| Compound | Symmetry | Method | Result |
|---|---|---|---|
| Y2MoO3(SeO3)3 | P-1 | r²SCAN | elastic constant C44 23.0 GPa; elastic constant C55 33.1 GPa; elastic constant C66 52.3 GPa; elastic constant C14 1.3 GPa; elastic constant C15 7.7 GPa; elastic constant C16 -13.9 GPa |
| Mo2FeB2 | Immm | r²SCAN | elastic constant C11 470 GPa; elastic constant C12 162 GPa; elastic constant C13 214 GPa; elastic constant C22 525 GPa; elastic constant C23 147 GPa; elastic constant C33 529 GPa |